## CsSnSe3 (P-1)
PBEsol results
formation energy: -0.68 eV per atom

## barium tungstate (I4$_{1}$/amd)
PBEsol results
formation energy: -2.67 eV per atom
lab value: BaWO4 (I41/a): formation enthalpy = -402 kcal/mol, or -2.91 eV/atom (298 K)